DFT results

Task: estimate the transition-state theory on rev-vdW-DF2//r2SCAN+rVV10 result for the reaction OH* + AcOH → OAc* + H2O (AcOH = acetic acid) on methylated amorphous SiO2 (a model of SiOCH), with 2.8 Si-CH3 and 1.4 OH per nm² (1.45 nm² cell, gas at 10 Pa) (remark: this method missed its lab check on sticking probabilities; a lower, reacted state exists; one patch of a glass that a learned potential made; the slab may have a lower form).
Answer: log10 of the net rate per site in s⁻¹, ignoring competing reactions (150 °C) -1.7, log10 of the net rate per site in s⁻¹, ignoring competing reactions (250 °C) -1.6, log10 of the net rate per site in s⁻¹, ignoring competing reactions (350 °C) -1.5 and log10 of the net rate per site in s⁻¹, ignoring competing reactions (450 °C) -1.5

Task: estimate the optB88-vdW//rev-vdW-DF2 result for splitting of chemisorbed AlH(CH3) into adsorbed Al(CH3) and a hydrogen adatom on Al-terminated θ-CuAl2(001) (remark: the same calculation in rev-vdW-DF2 missed its lab check; the surface itself rearranges).
Answer: activation barrier from the adsorbed reactant 0.48 eV

Task: estimate the rev-vdW-DF2 result for a 0°-aligned MoSe2/MoSe2 bilayer with both layers on AbA sites (at -1% biaxial strain, sites lettered from the bottom, anions in capitals) (remark: not checked against measurements; sensitive to the choice of valence shells).
Answer: energy relative to AbA BcB stacking 73.11 meV per unit cell and interlayer spacing between the facing atomic planes 3.790 Å

Q: What does HSE06 ΔSCF on r2SCAN geometries give for the nearest metal to an H on metal at an O vacancy holding one H (charge -1; with two electrons trapped on metals) in amorphous In-Ga-Zn-O (In:Ga:Zn = 1:1:2) (remark: not checked against measurements; a learned potential made the glass; without the cell's charged background, about 0.2 eV higher per unit of positive charge; most sites may ionize in a larger cell; most sites include a lasting rearrangement of the glass; most sites are probably less stable than at charge +1)?
A: The core-level Zn 2p binding-energy shift (relative to its element's mean in the defect-free film, mean over 7 sites where that is Zn) is 0.19 eV, the core-level Zn 2p binding-energy shift (relative to its element's mean in the defect-free film, lowest of 7 sites where that is Zn) is -0.23 eV and the core-level Zn 2p binding-energy shift (relative to its element's mean in the defect-free film, highest of 7 sites where that is Zn) is 0.51 eV.

Task: estimate the transition-state theory on r2SCAN+rVV10 result for the reaction Ru(EtCp)2 → C14H17Ru* + H* (by C-H scission, and then H2O leaves to the gas; Ru(EtCp)2 = bis(ethylcyclopentadienyl)ruthenium) at a full inhibitor layer of acetic acid (bound by AcOH + OH* → C2H3O2* + H2O; 5.7 per nm²), less one molecule per cell, on OH-terminated wz-CoO(0001), 5.7 bridge-bonded OH per nm², a model for cobalt's native oxide (1.40 nm² cell, gas at 10 Pa) (remark: not checked against measurements; with estimated vibrations).
Answer: Arrhenius activation energy of the reaction from the adsorbed state (250 °C) 1.52 eV, log10 of the prefactor of the reaction from the adsorbed state in s⁻¹ (250 °C) 12.7, log10 of the rate constant of the reaction from the adsorbed state in s⁻¹ (250 °C) -1.9, log10 of the reverse rate constant in s⁻¹ (250 °C) 11.8, Arrhenius activation energy of desorption of the gaseous product (250 °C) 1.22 eV and log10 of the prefactor of desorption of the gaseous product in s⁻¹ (250 °C) 17.1

Task: estimate the ωB97M-V/SMD//B3LYP-D4 result for aqueous SiH2(OH)-BH3⁻ (before any attack on the bond shown by the dash) (remark: continuum solvation is poor at so high a charge).
Answer: Si-B Wiberg bond order (bond to the leaving group) 1.02, intrinsic atomic orbital charge on the central Si 0.96 e, intrinsic atomic orbital charge on the leaving B -0.78 e, HOMO energy -8.628 eV and LUMO energy (may be a diffuse state) 1.025 eV

Task: estimate the RPBE on rescaled r2SCAN geometries result for a free-standing 3.06 nm thick (100) film of Al3Sc (space group Pm-3m) (15 atomic layers, both faces Al-terminated, 300 K, current along [011]) (remark: not checked against measurements).
Answer: ballistic conductance per width (Fermi level shifted by -0.2 eV) 20.7 G₀/nm, ballistic conductance per width (Fermi level shifted by -0.1 eV) 20.2 G₀/nm, ballistic conductance per width (Fermi level shifted by +0.1 eV) 19.5 G₀/nm and ballistic conductance per width (Fermi level shifted by +0.2 eV) 19.4 G₀/nm

Q: What does r2SCAN+rVV10 give for chlorine-modified α-Al2O3(0001) (7.3 O/nm² of the bare surface replaced, each by 2 Cl) (1.37 nm² cell) (remark: a rebuilt layer, which a real surface needn't reach)?
A: The number of broken back bonds in the cell is 6.

Q: What does ωB97M-V//ωB97X-D3(BJ) give for the gas-phase DEA channel CoF(CO)3 + e⁻ → CoF(CO)2⁻ + CO (remark: not checked against measurements; a ground state's spin is unsure; spin-contaminated)?
A: The thermochemical threshold energy at 0 K is -0.62 eV.

Q: What does r2SCAN give for an O atom (bonded to 1 Ga and 3 Zn; 3.70 Å from the defect) at an O vacancy (charge 0; the missing O was bonded to 1 Ga and 2 Zn; nearest metals Zn at 1.5 Å, Ga at 1.7 Å, Zn at 1.9 Å, Zn at 3.2 Å and Zn at 3.5 Å) in a-InGaZnO4 model prepared by cooling at 3 K/ps (remark: not checked against measurements; a learned potential made the glass; with the core hole its sign may differ)?
A: The initial-state O 1s binding-energy shift (relative to its element's mean in the defect-free film) is 0.58 eV and the initial-state O 1s binding-energy shift (relative to the same atom without the defect) is -0.01 eV.

Q: What does CCSD(T)//ωB97X-D3(BJ) give for e + GaCl2(NH2) → Cl + GaCl(NH2)+ + 2e (dissociative ionization, gas phase) (remark: not checked against measurements)?
A: The thermochemical threshold energy at 0 K is 11.83 eV.

Q: What does HSE06 give for the (Vac_O + Vac_O) complex in monoclinic HfO2 (charge +1, spin 1/2, on the O site with 4 Hf at a mean 2.20 Å and the O site with 3 Hf at a mean 2.08 Å, about C1 symmetry, nucleus: Hf with 7 O at 2.04 to 2.25 Å, 3.39 Å from the atom with the most spin) (remark: hardly checked against measurements for such a metal; the orbital term is left out, and may be large; the isotropic part lacks core polarization)?
A: The principal ¹⁷⁷Hf hyperfine value (smallest in size) is 10.2 MHz, the principal ¹⁷⁷Hf hyperfine value (middle in size) is 10.6 MHz and the principal ¹⁷⁷Hf hyperfine value (largest in size) is 11.3 MHz.

Q: What does r2SCAN give for a Zn atom (bonded to 4 O; 3.89 Å from the defect) at an O vacancy holding two H (charge +2; as one H on metal and a hydroxyl; the missing O was bonded to 2 In and 2 Zn; nearest metals Zn at 1.8 Å, Zn at 2.3 Å, In at 2.5 Å, In at 2.6 Å and Zn at 2.8 Å) in amorphous oxide of In and Zn in the atomic ratio 1:3 (remark: not checked against measurements; a learned potential made the glass; without the cell's charged background, about 0.2 eV higher per unit of positive charge; with the core hole its sign may differ)?
A: The initial-state Zn 1s binding-energy shift (relative to its element's mean in the defect-free film) is 0.05 eV and the initial-state Zn 1s binding-energy shift (relative to the same atom without the defect) is 0.01 eV.

Task: estimate the r2SCAN result for a Ga atom (bonded to 4 O; 3.20 Å from the defect) at an O vacancy holding one H (charge +1; as H on metal; the missing O was bonded to 3 Ga; nearest metals Ga at 1.8 Å, Ga at 2.0 Å, Ga at 2.3 Å, Zn at 3.2 Å and Ga at 3.3 Å) in amorphous Ga-Zn oxide (Ga:Zn = 2:1) (remark: not checked against measurements; a learned potential made the glass; without the cell's charged background, about 0.2 eV higher per unit of positive charge; with the core hole its sign may differ).
Answer: initial-state Ga 1s binding-energy shift (relative to its element's mean in the defect-free film) 0.05 eV and initial-state Ga 1s binding-energy shift (relative to the same atom without the defect) 0.03 eV

Task: estimate the RPBE//r2SCAN+rVV10 result for the reaction Ti(NMe2)4 → Ti(NMe2)3* + NMe2* (dissociative adsorption) on Mo(110) with a 0.5 ML p(2×1) O overlayer in threefold hollow sites (1.12 nm² cell) (remark: r2SCAN+rVV10 missed its lab check on barriers; a lower path may exist).
Answer: activation barrier (from the adsorbed state) 0.08 eV, transition-state energy (relative to the separated reactants) 1.69 eV, reverse barrier 0.22 eV and overall barrier (largest rise from any state to a later one) 1.69 eV

Task: estimate the LDA result for P42/nmc tetragonal HfO2:(Y,F), Y on 12.5% of cation sites, F on 6.25% of anion sites (stress-free, one quasi-random Hf28Y4O60F4 cell) (remark: the same calculation in r2SCAN+rVV10 missed its lab check; the tetragonal cell is distorted, and is tetragonal only on average).
Answer: energy relative to the polar Pca21 phase 26.2 meV per formula unit